| compound | case | functional | remark | result |
|---|---|---|---|---|
| S_N at the AlN/GaN(0001) interface | 2.85×10¹⁴ per cm² | r2SCAN | - | segregation energy E_seg from the GaN interior 0.06 eV; segregation energy E_seg from the AlN interior -0.66 eV; partition energy in AlN relative to GaN 0.73 eV |
| hydrogen in an interstitial site at the interface of a NiSi2(111) film on Si(111) with type-A orientation | 1.95×10¹⁴ per cm² | HSE06 | another sort of site lies lower; an idealized interface; the same calculation in r2SCAN failed its lab check | energy of segregation from the silicon interior to the interface -1.48 eV; segregation energy E_seg from the NiSi2 interior -1.51 eV; impurity energy in bulk NiSi2 relative to bulk silicon 0.04 eV; n-SBH shift relative to the undoped interface -0.11 eV |
| Al in place of Ge at the interface of NiGe(212) on Ge(001) | 1.55×10¹⁴ per cm² | HSE06 | the contact is strongly strained; an idealized interface; the same calculation in r2SCAN failed its lab check | energy of segregation from the germanium interior to the interface -1.09 eV; segregation energy E_seg from the NiGe interior -0.14 eV; impurity energy in bulk NiGe relative to bulk germanium -0.95 eV |
| Sb substituting for Ge at the interface between GaAs and the Ge(110) substrate | 1.46×10¹⁴ per cm² | HSE06 | - | energy of segregation from the germanium interior to the interface -0.04 eV |
| hydrogen interstitial at the interface between TiN(001) and In0.5Ga0.5As(001) | 1.44×10¹⁴ per cm² | HSE06 | the contact is strongly strained; an idealized interface; the same calculation in r2SCAN failed its lab check on Si and Ge | segregation energy E_seg from the In0.5Ga0.5As interior -1.77 eV; segregation energy E_seg from the TiN interior -2.45 eV; partition energy in TiN relative to In0.5Ga0.5As 0.68 eV |
| substitutional In on the Ga site at the NiAl(001)/GaAs(001) interface | 1.56×10¹⁴ per cm² | HSE06 | an idealized interface; the same calculation in r2SCAN failed its lab check on Si and Ge | segregation energy E_seg from the GaAs interior -0.08 eV |
| interstitial Cl at the PtSi(110)/Si0.5Ge0.5(111) interface | 1.25×10¹⁴ per cm² | r2SCAN | a lone dopant may differ; an idealized interface; this method failed its lab check | segregation energy E_seg from the Si0.5Ge0.5 interior -2.64 eV; segregation energy E_seg from the PtSi interior -4.86 eV; partition energy in PtSi relative to Si0.5Ge0.5 2.23 eV |
| substitutional Bi on Ge or Si sites at the Ge/Si(001) interface | 0.84×10¹⁴ per cm² | r2SCAN | - | energy of segregation from the silicon interior to the interface 0.03 eV; energy of segregation from the germanium interior to the interface -0.09 eV |
| P substituting for Si at the interface between CaF2 and the Si(111) substrate | 1.95×10¹⁴ per cm² | r2SCAN | an idealized interface; this method failed its lab check | energy of segregation from the silicon interior to the interface -0.33 eV |
| Zr dopant on the interfacial Ni site of the NiSi(101)/Si(111) contact | 1.95×10¹⁴ per cm² | r2SCAN | another sort of site lies lower; a lone dopant may differ; an idealized interface; this method failed its lab check | segregation energy E_seg from the NiSi interior -2.29 eV; n-SBH shift relative to the undoped interface 0.09 eV |
| substitutional N on the Ge/Si site at the NiSi0.5Ge0.5(10-1)/Si0.5Ge0.5(111) interface | 1.88×10¹⁴ per cm² | r2SCAN | another sort of site lies lower; a nearly equal site gives another shift; an idealized interface; this method failed its lab check | segregation energy E_seg from the Si0.5Ge0.5 interior -1.77 eV; segregation energy E_seg from the NiSi0.5Ge0.5 interior -2.69 eV; partition energy in NiSi0.5Ge0.5 relative to Si0.5Ge0.5 0.93 eV; n-SBH shift relative to the undoped interface -0.08 eV |
| Sb-for-Ge/Si substitution at the CoSi2(001)/Si0.5Ge0.5(001) heterointerface | 1.62×10¹⁴ per cm² | r2SCAN | a nearly equal site gives another shift; the contact is strongly strained; an idealized interface; this method failed its lab check | segregation energy E_seg from the Si0.5Ge0.5 interior -0.56 eV; segregation energy E_seg from the CoSi2 interior -0.73 eV; partition energy in CoSi2 relative to Si0.5Ge0.5 0.17 eV |
| interstitial chlorine at an abrupt SiO2/Si(110) interface | 1.59×10¹⁴ per cm² | r2SCAN | another sort of site lies lower; a nearly equal site gives another shift; a lone dopant may differ; an idealized interface; this method failed its lab check | energy of segregation from the silicon interior to the interface -2.12 eV; electron potential energy step due to the dopant, SiO2 side minus Si side 0.27 eV |
| Ni dopant on the interfacial W site of the WSi2(110)/Si(111) contact | 1.95×10¹⁴ per cm² | r2SCAN | another sort of site lies lower; the contact is strongly strained; a lone dopant may differ; an idealized interface; this method failed its lab check | segregation energy E_seg from the WSi2 interior -1.15 eV |
| substitutional In on the Ge/Si site at the NiSi0.5Ge0.5(10-1)/Si0.5Ge0.5(111) interface | 0.94×10¹⁴ per cm² | r2SCAN | an idealized interface; this method failed its lab check | segregation energy E_seg from the Si0.5Ge0.5 interior -1.25 eV; segregation energy E_seg from the NiSi0.5Ge0.5 interior -0.64 eV; n-SBH shift relative to the undoped interface 0.05 eV |
| interfacial Zr occupying the Pt site in the PtSi(110)/Si0.5Ge0.5(111) junction | 0.63×10¹⁴ per cm² | r2SCAN | another sort of site lies lower; an idealized interface; this method failed its lab check | segregation energy E_seg from the PtSi interior -0.91 eV |
| Ag(111)/Si(111) interface with B on the Si site | 0.65×10¹⁴ per cm² | r2SCAN | a nearly equal site gives another shift; an idealized interface; this method failed its lab check | energy of segregation from the silicon interior to the interface -0.12 eV; n-SBH shift relative to the undoped interface -0.02 eV |
| substitutional Al on the Si site at the MoSi2(110)/Si(111) interface | 1.95×10¹⁴ per cm² | r2SCAN | the contact is strongly strained; an idealized interface; this method failed its lab check | energy of segregation from the silicon interior to the interface -1.09 eV; segregation energy E_seg from the MoSi2 interior -0.17 eV; impurity energy in bulk MoSi2 relative to bulk silicon -0.92 eV |
| In in place of Si at the interface of Ti5Si3(10-11) on Si(001) | 1.69×10¹⁴ per cm² | r2SCAN | another sort of site lies lower; the contact is strongly strained; an idealized interface; this method failed its lab check | energy of segregation from the silicon interior to the interface -1.38 eV; segregation energy E_seg from the Ti5Si3 interior -2.37 eV; impurity energy in bulk Ti5Si3 relative to bulk silicon 0.99 eV |
| Pt dopant on the interfacial Ni site of the NiSi(010)/Si(001) contact | 1.69×10¹⁴ per cm² | HSE06 | an idealized interface; the same calculation in r2SCAN failed its lab check | segregation energy E_seg from the NiSi interior -0.55 eV; n-SBH shift relative to the undoped interface 0.00 eV |
| Ge on (001)-oriented Si0.25Ge0.75 with Sb occupying Ge or Si lattice sites at the interface | 0.79×10¹⁴ per cm² | r2SCAN | the alloy is an ordered stand-in | segregation energy E_seg from the Si0.25Ge0.75 interior -0.01 eV; energy of segregation from the germanium interior to the interface 0.02 eV |
| Se in place of Si at the interface of Er3Si5(11-21) on Si(001) | 0.42×10¹⁴ per cm² | r2SCAN | another sort of site lies lower; an idealized interface; this method failed its lab check | energy of segregation from the silicon interior to the interface -2.67 eV; segregation energy E_seg from the Er3Si5 interior -0.30 eV; n-SBH shift relative to the undoped interface -0.07 eV |
| oxygen in an interstitial site at the Si0.5Ge0.5(001)/C49-TiSi2(010) interface | 1.62×10¹⁴ per cm² | HSE06 | another sort of site lies lower; an idealized interface; the same calculation in r2SCAN failed its lab check | segregation energy E_seg from the Si0.5Ge0.5 interior -0.27 eV; impurity segregation energy at the interface with respect to the C49-TiSi2 bulk -2.64 eV; partition energy between C49-TiSi2 and Si0.5Ge0.5 (E in C49-TiSi2 minus E in Si0.5Ge0.5) 2.36 eV; n-SBH shift relative to the undoped interface 0.02 eV |
| substitutional Al on the Si site at the TiSi(101)/Si(001) interface | 1.69×10¹⁴ per cm² | r2SCAN | an idealized interface; this method failed its lab check | energy of segregation from the silicon interior to the interface -1.24 eV; segregation energy E_seg from the TiSi interior -0.98 eV; impurity energy in bulk TiSi relative to bulk silicon -0.26 eV; n-SBH shift relative to the undoped interface 0.08 eV |